Calculated properties

hexagonal gallium nitride, (Sc_Ga + V_N) complex, net spin 1 μB at charge +2 and 0 μB at charge +1 / HISS / mass-weighted displacement ΔQ between the charge states (+2/+1): 3.64 amu^½ Å / largest displacement of an atom between the charge states (+2/+1): 0.27 Å
polar dissociation of an isolated Ge₂H₆ molecule to GeH₂(GeH₃)⁺ and H⁻ by electron impact / B2GP-PLYP-D3(BJ)//ωB97X-D3(BJ) (remark: not checked against measurements) / thermochemical threshold energy at 0 K: 10.28 eV
zinc blende gallium arsenide, B_As center, charge 0, atom: Ga with 1 B at 2.09 Å and 3 As at 2.49 to 2.51 Å, 2.1 Å from the defect / DFT (r2SCAN) / Bader charge of Ga (ground state): 0.60 e / change in the Bader charge of Ga (from the perfect crystal): -0.07 e
polar orthorhombic (Pca21) Hf₀.₅Zr₀.₅O₂ with Ce on 18.8% of the cation sites, stress-free, one quasi-random Hf13Zr13Ce6O64 cell, single domain, axis 1 the long one and 3 along the polarization as counted from fluorite / DFT (LDA) (remark: not checked against measurements) / elastic constant C44: 80 GPa / elastic constant C55: 77 GPa / elastic constant C66: 109 GPa
A15 Mo3Al [Pm-3n] / TASK (remark: not checked against measurements) / Fermi surface area summed over both spins: 21.0 Å⁻² / mean Fermi velocity: 5.54 ×10⁵ m/s / density of states at the Fermi level: 0.384 states/(eV atom)
sinoite (disilicon dinitride oxide), (F_O + V_N) complex, charge -2, atom: F with 1 Si at 1.71 Å, part of the defect / DFT (r2SCAN) / Bader charge of F (ground state): -0.89 e
free-standing graphene with a six-atom hole (one ring) whose 6 rim atoms are replaced by N, in a periodic sheet of 66 atoms / r2SCAN+rVV10 / net spin moment: 0.00 μB / radius of the widest straight channel through the sheet (to the nuclei): 2.84 Å / out-of-plane buckling: 0.00 Å / largest displacement of an atom as the defect relaxes: 0.07 Å
a-InGaZnO (In:Ga:Zn = 1:1:4), O atom (bonded to 2 In and 2 Zn; 3.72 Å from the defect) at interstitial H (charge -1; as a hydroxyl; nearest metals Ga at 2.5 Å, Zn at 2.6 Å, Zn at 2.6 Å, In at 2.6 Å and Zn at 2.7 Å) / HSE06 on r2SCAN geometries (remark: such values missed their lab check; a learned potential made the glass; it may ionize in a larger cell; metals trap two of the electrons, and in HSE06 such forms are almost never as stable as charge +1) / quadrupole coupling C_Q of ¹⁷O: -3.27 MHz
gaseous GeMe3(NCO)⁺, doublet, cation of: (isocyanato)trimethylgermane / ωB97X-D3(BJ) / zero-point energy: 3.312 eV
gaseous YCl3(NHMe2), name: trichloro(dimethylamine)yttrium / ωB97X-D3(BJ) / Y-Cl distance (center to ligand): 2.466 Å / Y-N distance: 2.388 Å / smallest Cl-Y-Cl angle: 118 degrees / largest Cl-Y-Cl angle: 119 degrees / smallest Cl-Y-N angle: 95 degrees / largest Cl-Y-N angle: 96 degrees
a-InGaZnO (In:Ga:Zn = 2:1:2), Zn atom (bonded to 4 O; 3.64 Å from the defect) at interstitial H (charge +1; as a hydroxyl; nearest metals Ga at 2.4 Å, In at 2.4 Å, In at 2.7 Å, Zn at 2.8 Å and Zn at 3.0 Å) / LAK on r2SCAN geometries (remark: such values missed their lab check; a learned potential made the glass) / quadrupole coupling C_Q of ⁶⁷Zn: -19.0 MHz
InGaZnO₄ (amorphous, quench rate = 270 K/ps), O atom (bonded to 2 In, 1 Ga and 1 Zn; 3.57 Å from the defect) at an O vacancy (charge +2; the missing O was bonded to 2 In and 1 Zn; nearest metals Zn at 2.0 Å, In at 2.5 Å, In at 2.6 Å, Zn at 2.8 Å and Zn at 3.0 Å) / DFT (r2SCAN) (remark: such values missed their lab check; a learned potential made the glass; includes a lasting rearrangement of the glass) / quadrupole coupling C_Q of ¹⁷O: 3.12 MHz / field-gradient asymmetry η: 0.21
zinc blende Si₀.₅Ge₀.₅, (V_Si + Hᵢ) complex, an ordered alloy, charge -2, spin 1/2, about Cs symmetry, nucleus: Si with 4 Ge at 2.40 Å, 6.22 Å from the atom with the most spin, mean of 2 alike / PBEsol on HSE06 geometries (remark: the isotropic part lacks core polarization) / isotropic ²⁹Si hyperfine coupling a: -7.18 MHz / axial ²⁹Si hyperfine coupling b (A∥ = a + 2b): -0.88 MHz
an isolated pair of neutral Xe and Ba atoms, lowest electronic state found / scalar-relativistic r2SCAN / highest occupied orbital energy (0.8 Å apart): -4.48 eV / highest occupied orbital energy (0.9 Å apart): -3.57 eV / highest occupied orbital energy (1 Å apart): -2.92 eV / highest occupied orbital energy (1.1 Å apart): -1.95 eV / highest occupied orbital energy (1.2 Å apart): -1.86 eV / highest occupied orbital energy (1.3 Å apart): -1.68 eV
gas-phase dissociative electron attachment e⁻ + ScCl2(OiPr) → ScCl2 + OiPr⁻ / ωB97M-V//ωB97X-D3(BJ) (remark: not checked against measurements) / thermochemical threshold energy at 0 K: 3.34 eV
a-HfO₂ (6.7 OH/nm²), reaction O-H* + Hf(NEtMe)4 → O-Hf(NEtMe)3* + HNEtMe (Hf(NEtMe)4 = tetrakis(ethylmethylamido)hafnium) at a full inhibitor layer of butanethiol (bound by BuSH + OH* → C4H9S* + H2O; 3.3 per nm²), 1.19 nm² cell, gas at 10 Pa / transition-state theory on ωB97M-V//r2SCAN+rVV10 (remark: not checked against measurements; a surface atom is drawn up, over an unknown barrier; from a constrained structure, not a true saddle; one patch of a glass that a learned potential made; the separated products may be too high; with estimated vibrations) / log10 of the net rate per site in s⁻¹, ignoring competing reactions (150 °C): -14.0 / log10 of the net rate per site in s⁻¹, ignoring competing reactions (250 °C): -12.7 / log10 of the net rate per site in s⁻¹, ignoring competing reactions (350 °C): -11.8